CaAg5Al7 [Imm2], (101) surface by the study of adsorption in HSE06+D4 (starting from r2SCAN's structures) (remark: on one of two sides that nearly tie) => adsorption energy of COOH less that of HCOO by HSE06+D4 1.16 eV, adsorption energy of HCOO by HSE06+D4 -2.77 eV